Simulation summary

[r²SCAN] an O vacancy near the interface of HfSiO4 on Si(001), 7.1 Å into the amorphous HfSiO4 from interface 1, the upper (001) face of Si against HfSiO4, total charge 0, reaction: the O vacancy + H2 → 2 H on its cations (remark: one path at one site in one model; not checked against measurements): forward barrier = 0.64 eV, reverse barrier = 1.14 eV, reaction energy (final less initial state) = -0.49 eV
[r²SCAN] threefold-coordinated C atom (Si_3≡C•) near the interface of SiO2 on polar 4H-SiC faces, 0.8 Å into the 4H-SiC from interface 2, the C face, (000-1), of 4H-SiC against SiO2, total charge 0, reaction: C• + NH3 → C-NH2 + H (remark: one path at one site in one model; not checked against measurements): forward barrier = 1.87 eV, reverse barrier = 0.70 eV, reaction energy (final less initial state) = 1.17 eV
[r²SCAN+rVV10] near-interface Si dangling-bond defect backed by one Si and two O in SiO2 on Si(001) (model 2), 0.9 Å into the amorphous SiO2 from interface 1, total charge 0, reaction: Si-F + H2O → Si-OH + HF (remark: one path at one site in one model; not checked against measurements): forward barrier = 1.29 eV
[r²SCAN+rVV10] O vacancy near the interface of an amorphous Al2O3 layer on a WSe2 monolayer, 3.2 Å into the amorphous Al2O3 from interface 1, total charge +1, reaction: H in the O vacancy → the vacancy + H on a nearby anion (remark: one path at one site in one model; an end point may not be fully relaxed; may include a change elsewhere in the stack; a higher saddle may be missing; not checked against measurements): forward barrier = 2.96 eV, reverse barrier = 0.61 eV
[r²SCAN] Ga3≡As• dangling bond near the HfO2/GaAs(110) interface, 1.3 Å into the GaAs from interface 1, the upper (110) face of GaAs against HfO2, total charge +1, reaction: As-H + H in a bond of the channel → bare As + H2 (remark: one path at one site in one model; the bonds that change differ from those named; not checked against measurements): forward barrier = 1.68 eV
[r²SCAN+rVV10] a Si dangling bond (backed by three Si) near the interface of HfO2 on Si(001), 0.6 Å into the Si from interface 1, the upper (001) face of Si against HfO2, total charge 0, reaction: Si-H + H2O → Si-OH + H2 (remark: one path at one site in one model; not checked against measurements): forward barrier = 1.72 eV, reverse barrier = 1.55 eV, reaction energy (final less initial state) = 0.17 eV
[r²SCAN+rVV10] vacant O site near the interface of orthorhombic-phase Hf0.5Zr0.5O2(100) on amorphous Al2O3, 1.3 Å into the amorphous Al2O3 from interface 1, total charge 0, reaction: the O vacancy + H2 → 2 H on its cations (remark: one path at one site in one model; the H2 is bound to the site; the reactants have a lower arrangement; not checked against measurements): forward barrier = 0.11 eV, reaction energy (final less initial state) = -2.05 eV
[HSE06] V_O defect in the interface region of a-ZrO2 on a-Al2O3, 1.9 Å into the amorphous Al2O3 from interface 1, total charge 0, reaction: the O vacancy + H2 → 2 H on its cations (remark: one path at one site in one model; not checked against measurements): forward barrier = 1.21 eV, reverse barrier = 2.40 eV, reaction energy (final less initial state) = -1.19 eV
[RPBE] threefold-coordinated Ge atom bonded to three Si atoms near the interface of strain-relaxed Si0.75Ge0.25(001) with SiO2, 0.5 Å into the Si0.75Ge0.25 from interface 2, total charge 0, reaction: Ge• + HCl → Ge-Cl + H (remark: one path at one site in one model; the released atom ends up bonded, not free; not checked against measurements): forward barrier = 0.83 eV, reverse barrier = 0.66 eV, reaction energy (final less initial state) = 0.18 eV
[HSE06] Ga3≡N• dangling bond near the HfO2/GaN(0001) interface, 1.1 Å into the GaN from interface 2, the N face, (000-1), of GaN against HfO2, total charge +1, reaction: N-H + H on an anion → bare N + H2 (remark: one path at one site in one model; the bonds that change differ from those named; may include a change elsewhere in the stack; more than one step, with one saddle converged; a lower spin state wasn't relaxed; not checked against measurements): forward barrier = 5.63 eV
[HSE06] a Si dangling bond (backed by three Si) near the interface of Al2O3 on Si(001), 0.9 Å into the Si from interface 1, the upper (001) face of Si against Al2O3, total charge 0, reaction: Si-H + NH3 → Si-NH2 + H2 (remark: one path at one site in one model; an end point may not be fully relaxed; more than one step, with one saddle converged; the path dips below its start; not checked against measurements): forward barrier = 0.91 eV
[RPBE] an As dangling bond (backed by two Ga) near the interface of Al2O3 on As-terminated GaAs(001), 0.7 Å into the GaAs from interface 1, the upper As-terminated (001) face of GaAs against Al2O3, total charge 0, reaction: among the atoms of As• + NH3, a step that breaks As-As, Al-N and N-H and forms As-N, As-H and Al-N (remark: one path at one site in one model; a more direct path may be much lower; not checked against measurements): forward barrier = 2.32 eV, reverse barrier = 1.60 eV
[r²SCAN] oxygen vacancy near the Al2O3/GaN(0001) interface, 2.9 Å into the amorphous Al2O3 from interface 2, the N face, (000-1), of GaN against Al2O3, total charge +1, reaction: H in the O vacancy → the vacancy + H on a nearby anion (remark: one path at one site in one model; not checked against measurements): forward barrier = 2.37 eV
[r²SCAN] dangling bond on an As atom bonded to one Al, one Ga and one In, near the interface of Al2O3 with As-terminated In0.5Ga0.5As(001), 1.0 Å into the In0.5Ga0.5As from interface 2, the lower As-terminated (001) face of In0.5Ga0.5As against Al2O3, total charge -1, reaction: As-H + H in a bond of the channel → bare As + H2 (remark: one path at one site in one model; the bonds that change differ from those named; an end point may not be fully relaxed; not checked against measurements): forward barrier = 0.90 eV
[r²SCAN+rVV10] a regular Zn-O bond near the interface of amorphous Al2O3 on amorphous In3GaZn2O8, 0.6 Å into the amorphous In3GaZn2O8 from interface 2, total charge 0, reaction: Zn-O + H2 → Zn-H + H-O (remark: one path at one site in one model; may include a change elsewhere in the stack; the top is that of the reactants' approach, before the bond breaks; the reactants have a lower arrangement; not checked against measurements): forward barrier = 0.14 eV
[r²SCAN] O vacancy near the interface of monoclinic HfO2(001) on amorphous SiO2, 0.5 Å into the monoclinic HfO2 from interface 2, total charge 0, reaction: the O vacancy + H2 → 2 H on its cations (remark: one path at one site in one model; the start is hardly a minimum; not checked against measurements): forward barrier = 0.02 eV, reaction energy (final less initial state) = -2.49 eV
[HISS] missing O atom near the interface of noncrystalline SiO2 with the β-Ga2O3(-201) surface, 6.1 Å into the β-Ga2O3 from interface 1, total charge 0, reaction: the O vacancy + H2 → 2 H on its cations (remark: one path at one site in one model; the H2 is bound to the site; not checked against measurements): forward barrier = 0.06 eV, reverse barrier = 2.04 eV, reaction energy (final less initial state) = -1.98 eV
[HSE06+D3(BJ)] S vacancy near the interface of an amorphous SiO2 layer on a MoS2 monolayer, 1.5 Å into the monolayer MoS2 from interface 2, total charge +1, reaction: H in the S vacancy → the vacancy + H on a nearby anion (remark: one path at one site in one model; may include a change elsewhere in the stack; not checked against measurements): forward barrier = 1.71 eV, reverse barrier = 1.05 eV, reaction energy (final less initial state) = 0.66 eV
[r²SCAN+rVV10] an O dangling bond (backed by two Hf) near the interface of amorphous HfO2 on monolayer MoS2, 1.5 Å into the amorphous HfO2 from interface 2, total charge 0, reaction: O-H + H′2 → O-H′ + HH′ (remark: one path at one site in one model; may include a change elsewhere in the stack; not checked against measurements): forward barrier = 1.91 eV, reverse barrier = 1.61 eV, reaction energy (final less initial state) = 0.30 eV
[HSE06] an O vacancy near the interface of amorphous Hf0.5Zr0.5O2 on amorphous SiO2, 1.9 Å into the amorphous SiO2 from interface 1, total charge 0, reaction: Si-Si + H2 → Si-H + H-Si (remark: one path at one site in one model; may include a change elsewhere in the stack; not checked against measurements): forward barrier = 2.76 eV, reverse barrier = 2.19 eV, reaction energy (final less initial state) = 0.57 eV
[HISS] missing O atom near the interface of noncrystalline Al2O3 with the β-Ga2O3(-201) surface, 1.4 Å into the amorphous Al2O3 from interface 1, total charge +2, reaction: H in the O vacancy + H on a nearby anion → the vacancy + H2 (remark: one path at one site in one model; not checked against measurements): forward barrier = 1.28 eV, reverse barrier = 0.47 eV, reaction energy (final less initial state) = 0.81 eV
[r²SCAN] N3≡Ga• dangling bond near the Si3N4/GaN polar-face interfaces, 0.6 Å into the GaN from interface 1, the Ga face, (0001), of GaN against Si3N4, total charge 0, reaction: Ga• + HF → Ga-F + H (remark: one path at one site in one model; the released atom ends up bonded, not free; an end point may not be fully relaxed; more than one step, with one saddle converged; not checked against measurements): forward barrier = 0.05 eV
[HISS] In-centred dangling bond with As₂O₂ back-bonding near the In-terminated InAs(001)/Al2O3 interface, 1.0 Å into the InAs from interface 1, the upper cation-terminated (001) face of InAs against Al2O3, total charge 0, reaction: In-H → bare In + H in a nearby bond (remark: one path at one site in one model; the bonds that change differ from those named; an end point may not be fully relaxed; more than one step, with one saddle converged; the path dips below its start; HSE06 and r2SCAN have different tops; not checked against measurements): forward barrier = 1.42 eV
[r²SCAN] a regular O atom near the interface of amorphous SiO2 on rutile SnO2(101), 0.3 Å into the rutile SnO2 from interface 1, total charge +1, reaction: O-H → H on another O, sought towards the channel's middle (remark: one path at one site in one model; the reactants have a lower arrangement; not checked against measurements): forward barrier = 0.33 eV, reaction energy (final less initial state) = -0.84 eV